At the HSE06 level, a vanadium dopant on a Hf site in monoclinic hafnium oxide (charge +2, spin 1/2, about C1 symmetry, nucleus: O with 3 Hf at 2.14 to 2.20 Å and 1 O at 2.44 Å, with the most spin) (remark: a lower, rearranged state exists) shows an isotropic ¹⁷O hyperfine constant A_iso of -49.6 MHz, an anisotropic ¹⁷O hyperfine coupling constant b (A∥ = a + 2b) of -117 MHz, a ¹⁷O nuclear quadrupole coupling e²Qq/h of -12.3 MHz, an EFG asymmetry (Vxx − Vyy)/Vzz of 0.04, an atomic spin population (Voronoi partitioning) of 0.751 electrons and a s-projected spin magnetization within the atom's PAW sphere of 0.012 electrons.

At the r²SCAN on HSE06 geometries level, a defect pair of a N dopant on an O site and a Si dopant on a Zr site in monoclinic zirconia (charge +2, spin 1/2, on the O site with 3 Zr at a mean 2.09 Å, about C1 symmetry, nucleus: O with 3 Zr at 2.05 to 2.13 Å, 2.66 Å from the atom with the most spin) (remark: in a test radical the isotropic part was over 25% off the all-electron value) shows an isotropic ¹⁷O hyperfine constant A_iso of -14.6 MHz and an anisotropic ¹⁷O hyperfine coupling constant b (A∥ = a + 2b) of -3.38 MHz.